{"compound": "Au3CuAg2", "space_group": "C2/m", "method": "DFT-PBEsol", "Ag–neighbour distance averaged over the 12 closest atoms [Å]": 2.835}